Calculated properties

According to phonons alone in r2SCAN, at 300 K, Ca3Cu6Ga5 (#71) has a mean free path of conduction electrons at 300 K with the r2SCAN meta-GGA of 5.9 nm.
At the DFT (r2SCAN) level, Sr2MnSbO6 (#87) shows a computed VBM–CBM gap of 0.41 eV.